DFT results

| crystal | space group | case | functional | remark | result |
|---|---|---|---|---|---|
| Ba2ZrTiO6 | Fm-3m | neutral Ba vacancy, 40-atom cell, from the pure elements | r2SCAN+rVV10 | - | E_form 10.1 eV |
| nickel thiophosphate (NiPS3) | - | neutral phosphorus vacancy defect in a sheet, cell size N_atoms = 30 | r2SCAN | doubtful | WF 5.5 eV |